First-principles data

[r2SCAN meta-GGA] trigonal Li2CdS2 (P-3m1): volume per atom = 17 Å³/atom
[r2SCAN+rVV10] orthorhombic ZnGa2SiP4 (Pmc2_1): magnetic moment = 0.0 μ_B/atom
[r2SCAN meta-GGA] LiH2SeI (Pmma): electronic dielectric constant = 3.71
[r2SCAN+rVV10] monoclinic Cs2YInBr6 (P2_1/c): volume per atom = 39 Å³/atom
[anisotropic Eliashberg theory in PBEsol] tetragonal ZrBi2 (I4/mcm): T_c obtained by solving the anisotropic Eliashberg equations = 0.0 K
[at 532 nm, r2SCAN carried to HSE06's gap by Miller's rule] monoclinic ZnB2O4 (C2), wavelength: 532: largest effective NLO coefficient among phase-matching directions at 532 nm = 1.41 pm/V, NLO FOM d²/n³ (phase-matched, 532 nm) = 0.38 pm²/V², Kurtz–Perry effective NLO coefficient d_KP at a fundamental wavelength of 532 nm = 1.43 pm/V, maximum SHG coefficient d for parallel pump and harmonic polarizations at 532 nm = 2.14 pm/V
[an independent-particle absorption spectrum (r2SCAN, shifted to HSE06's gap)] K2Mg2TeO6 (C2/m): birefringence at 589 nm = 0.032, RI at 589 nm = 1.70, computed absorption onset offset E_onset − E_g = 0.58 eV
[r2SCAN, quasi-harmonic to first order] rhombohedral NaInS2 (R-3m): mean linear thermal expansion coefficient at room temperature from r2SCAN = 18.5 10⁻⁶/K, average Grüneisen parameter at room temperature (r2SCAN) = 1.53, linear thermal expansion coefficient along the a axis at room temperature (r2SCAN) = 15.1 10⁻⁶/K, linear thermal expansion coefficient along the b axis at room temperature (r2SCAN) = 15.1 10⁻⁶/K, coefficient of linear thermal expansion parallel to c at room temperature from DFT with the r2SCAN functional = 25.5 10⁻⁶/K
[r2SCAN+rVV10] tetragonal Sr4In2N (I4_1/amd): volume per atom = 30 Å³/atom
[r2SCAN meta-GGA] monoclinic Na2TiO3 (C2/m): volume per atom = 11 Å³/atom
[r2SCAN meta-GGA] Ce2BiON (I-4m2): formation energy from the elements = -2.2 eV/atom
[r2SCAN+rVV10] LiYF4 (I41/a): ε_s = 8
[r2SCAN, for the best-conducting or the mean polarisation] tetragonal ordered Na0.5Li1.5AuIn (P-4m2): lowest plasmon resonance energy (max-conductivity or avg. polarization) = 2.84 eV
[r2SCAN meta-GGA] tetragonal Nd8Ti8O19Se9 (P4/mmm) (remark: without LO-TO splitting): highest optical phonon frequency at Γ = 1017 cm^-1
[r2SCAN meta-GGA] rhombohedral Mg2Ti2C (R-3m): crystallographic density D_x = 3.11 g/cm³, formation energy with respect to competing phases = 8 meV/atom, E_coh per atom = 4.52 eV/atom, DOS at E_F = 0.44 per eV per atom
[r2SCAN meta-GGA] cubic BaCrH3 (Pm-3m): largest site-resolved magnetic moment = 3.27 Bohr magnetons, saturation magnetic polarisation J_s = 0.78 T, magnitude of the spin polarisation P at the Fermi energy = 2 %, energy by which FM order is favored over the best competing order = 126 meV per magnetic atom
[r2SCAN meta-GGA] trigonal CaGaSiH (P3m1): crystallographic density D_x = 3.39 g/cm³, formation energy with respect to competing phases = 16 meV/atom, E_coh per atom = 3.44 eV/atom
[r2SCAN meta-GGA] LaZn2Sn2 (I4/mmm): formation energy from the elements = -0.4 eV/atom
[r2SCAN meta-GGA] tetragonal KNa2Mg2Sb4 (P4/nmm): formation energy from the elements = -0.5 eV/atom
[r2SCAN meta-GGA] tetragonal LaRu2Ga2B (P4/mmm): crystallographic density D_x = 8.20 g/cm³, DOS at E_F = 0.24 per eV per atom
[HSE06 hybrid DFT] monoclinic KSi2N3 (P2_1/c): magnetic moment = 0.0 μ_B/atom
[r2SCAN meta-GGA] Tl2Pb2Ge2O7 (P-3m1): volume per atom = 18 Å³/atom
[r2SCAN, harmonic] trigonal BaSi2B2O8 (P-3): lowest Γ-point optical phonon frequency (r2SCAN, negative if imaginary) = 68 cm^-1, r2SCAN wavenumber of the highest optical mode at Γ excluding the non-analytical term = 1298 cm^-1, softest cell-doubling zone-boundary phonon in r2SCAN (imaginary frequencies given as negative) = 23 cm^-1, frequency of the most unstable phonon mode from r2SCAN (negative, or 0 if all modes are stable) = 0 cm^-1, max. phonon freq. (r2SCAN) = 1431 cm^-1, centre of gravity of the r²SCAN vibrational density of states = 566 cm^-1
[r2SCAN, of the electrons alone] trigonal Ba3Hg2O5 (P-3m1): optical birefringence = 0.221, index of refraction (n) = 1.906
[r2SCAN+D4] (NF3)(BrF5) (P21/m): computed bandgap = 3.2 eV
[r2SCAN meta-GGA] tetragonal SrTl3 (I4/mmm): crystallographic density D_x = 9.52 g/cm³, formation energy with respect to competing phases = 46 meV/atom, E_coh per atom = 2.30 eV/atom, DOS at E_F = 0.50 per eV per atom
[r2SCAN, from the Fermi surface] cubic TiFe3 (Pm-3m): mean plasma energy ħω_p = 3.67 eV
[PBEsol with the coupling to phonons] SrPt3Be2 (P6/mmm): Sommerfeld coefficient = 5.38 mJ/(mol K²)
[DFT (PBEsol)] tetragonal MgHg2 (I4/mmm): phonon-limited TCR at room temperature = 0.34 % per K
[r2SCAN+D4, averaged at 300 K] hexagonal W2MoSe6 (P-62m): average hole effective mass = 1.20 m_e
[r2SCAN meta-GGA] cubic MoSI (F-43m): crystallographic density D_x = 5.89 g/cm³, formation energy with respect to competing phases = -3 meV/atom, E_coh per atom = 4.01 eV/atom
[HSE06 hybrid DFT] monoclinic In3AlAs2Te3 (Cm): computed minimum direct band gap = 0.62 eV, crystallographic density D_x = 5.21 g/cm³, formation energy with respect to competing phases = 21 meV/atom